First-principles data

| compound | system | method | remark | stable charge state across the a-InGaZn₄O₇ band gap [e] |
|---|---|---|---|---|
| near-interfacial V_O defect with one H atom added, a-HfO₂ on a-InGaZn₄O₇ | 1.8 Å into the a-HfO₂ from interface 1 | TASK | one site in one model; shallow levels aren't counted; the passivant doesn't stay bonded at the defect | 3 |
| O vacancy near the amorphous Al₂O₃/amorphous InGaZn₄O₇ interface | at a depth of 0.1 Å in amorphous Al₂O₃ from interface 1, with 2 Al and 2 Zn nearest neighbors | HSE | one site in one model; shallow levels aren't counted; a nearby site is lower; a lower state of another sort isn't counted; a lower structure may be missing | 2 |